Q: What does DFT (r2SCAN) give for B5 Cu1 O10 Tb1 (Ibam, No. 72)?
A: The highest lattice vibrational frequency is 1538 cm⁻¹, the highest long-wavelength LO phonon frequency ωLO is 1523 cm⁻¹, the first moment of the normalized phonon density of states is 604 cm⁻¹, the Debye temp. (from avg. phonon frequency) is 1159 K, the maximum phonon gap is 121 cm⁻¹ and the energy of zero-point lattice vibrations is 112.4 meV per atom.